Q: What does r2SCAN meta-GGA give for Na₂S₆Sc₂Sn [C2/m, monoclinic]?
A: The energy of formation is -1.58 eV per atom.

Q: What does GW (G₀W₀@r2SCAN) give for K2NiF4-type Ba₂O₄Sn (start: r²SCAN)?
A: The calculated band gap is 4.79 eV.